Computed values

AlRh4Zn3 (I4/mmm, no. 139) was studied in DFT-PBEsol, where its incompressibility equals 205 GPa. Within DFT-PBEsol, Ag2CrS4Ti (P2/m, no. 10) (on the lattice of Na2TiCrS4) is found to have a lowest ω_opt(Γ) (< 0 if imaginary) of -52.50 cm-1.